Calculated properties

With PET-OMAD-S (machine-learned potential), we obtain for ordered W0.75Mo0.25Te2 (Pm) (remark: doubtful: it includes the strain energy of another functional's geometry) a ΔHf of -0.11 eV atom⁻¹.